We ran DFT-PBE on Li2Br3 in R-3c and found that its volume is 24 Å³/atom.